{"formula": "NbSe₄W", "sg": "P6̄m2, #187", "xc": "r2SCAN+rVV10", "lattice constant a [Å]": 3.380, "lattice constant c [Å]": 13.00}
{"formula": "ordered Ba₀.₅Sr₀.₅Bi₂O₄", "case": "ultrathin sheet", "xc": "PBE", "energy of mixing from SrBi2O4 and BaBi2O4 as such sheets [meV/atom]": 3.875}
{"formula": "Sn4Cu3Au", "sg": "P-3m1", "xc": "PBEsol", "remark": "doubtful: it includes the strain energy of another functional's geometry", "energy of mixing from SnCu and SnAu in the P63/mmc structure [meV/atom]": -6.295}
{"formula": "HgTe", "sg": "F-43m", "case": "(110) surface, 11.5 Å film", "xc": "PBEsol", "electron affinity [eV]": 4.42, "observed": "HgTe (F-43m): electron affinity = 5.5 eV"}
{"formula": "AuAg", "sg": "R-3m", "xc": "PBEsol", "density of states within about 0.2 eV of the Fermi level [states/eV per atom]": 0.271, "mean Fermi velocity [10⁵ m/s]": 13.24}
{"formula": "GeSi3", "sg": "Fmm2", "case": "(100) surface, 7.8 Å film, hydrogen-capped", "xc": "PBE", "electron affinity [eV]": 3.52}
{"formula": "ordered Hf₀.₂₅Zr₀.₇₅N", "sg": "Imm2, #44", "xc": "r2SCAN", "density of states within about 0.4 eV of the Fermi level [states/eV per atom]": 0.250}
{"formula": "(001)-oriented monoclinic HfO₂ surface", "sg": "P2₁/c, #14", "case": "5.3 Å film", "xc": "HSE06@PBE", "computed band gap [eV]": 6.05, "observed": "bulk HfO2 (monoclinic, P21/c): band gap = 6.0 eV (approximate)"}
{"formula": "(100)-oriented Au₂CdGe₂Na surface", "sg": "Imm2, #44", "case": "6.4 Å film", "xc": "PBE", "remark": "doubtful", "density of states within about 0.2 eV of the Fermi level [states/eV per atom]": 0.227}
{"formula": "ordered HfTe₁.₅S₁.₅", "sg": "Pm, #6", "case": "ultrathin sheet, 3 layers", "xc": "r2SCAN+rVV10", "remark": "doubtful", "work function [eV]": 5.01}
{"formula": "AsHgO₆Sb", "sg": "P312, #149", "xc": "PBE", "bulk modulus [GPa]": 111}
{"formula": "NbWSi4", "sg": "C2/m", "case": "Ga substituting for Si (next to 2 Nb, 5 Si and 3 W), 12.5% Ga", "xc": "PBE", "density of states within about 0.4 eV of the Fermi level [states/eV per atom]": 0.307}
{"formula": "ordered Ta₀.₅Nb₀.₅Te₀.₂₅Se₁.₇₅", "case": "ultrathin sheet", "xc": "HSE06", "remark": "doubtful: this k-mesh is coarse for a metal", "work function [eV]": 4.76}
{"formula": "(0001)-oriented Ag surface", "sg": "R3̄m, #166", "case": "14.6 Å film", "xc": "SCC-DFTB (tight binding)", "computed band gap [eV]": 0.00, "observed": "bulk Ag (Fm-3m): band gap = 0 eV (a metal, no gap)"}
{"formula": "Sn2Si3C2Ge3", "sg": "R3m", "case": "(11-20) surface, 7.4 Å film", "xc": "LDA", "surface energy [J/m2]": 0.72}
{"formula": "(112̄0)-oriented ordered MgS₀.₆Se₀.₄ surface", "sg": "R3m, #160", "case": "4.1 Å film", "xc": "PBE", "surface energy [J/m2]": 0.40}
{"formula": "WMoS4", "sg": "P-6m2", "case": "neutral Cu interstitial, under +3% of biaxial strain in the (0001) plane, 24-atom cell", "xc": "PBE+D3(BJ)", "largest shift of a host atom [Å]": 0.202}
{"formula": "ZrSi2", "case": "(110) film, about 7 Å thick, with Ti for the outermost Zr", "xc": "PBEsol", "computed band gap [eV]": 0.00}
{"formula": "(001)-oriented ordered Zr₀.₅Ti₀.₅O₂ surface", "sg": "I4₁/a, #88", "case": "10.4 Å film", "xc": "PBE", "remark": "doubtful: it includes the strain energy of another functional's geometry", "surface energy [J/m2]": 0.76}
{"formula": "Co₃O₄", "sg": "Fd3̄m, #227", "case": "neutral Hᵢ, 28-atom cell", "xc": "AM05", "remark": "doubtful", "net spin moment of the cell [μB]": 0.977, "largest spin moment on one atom [μB]": 2.107}
{"formula": "(101̄0)-oriented CGaTa₂ MAX phase surface", "case": "10.7 Å film", "xc": "PET-OMat-S (machine-learned potential)", "surface energy [J/m2]": 2.72}
{"formula": "ordered Na₀.₅Li₀.₅AgCl₂", "sg": "Pmm2, #25", "xc": "WC", "remark": "doubtful: it includes the strain energy of another functional's geometry", "energy of formation [eV/atom]": -1.12}
{"formula": "NbS₂", "case": "neutral V_S in a sheet, 36-atom cell, S-rich", "xc": "SevenNet-l3i5 (machine-learned potential)", "defect formation energy [eV]": 2.02}
{"formula": "(110)-oriented AlSb surface", "sg": "F4̄3m, #216", "case": "8.7 Å film", "xc": "RPBE+D3", "electron affinity [eV]": 3.81, "observed": "electron affinity = 3.65 eV (single crystal, (110) face, photoelectric threshold minus gap)"}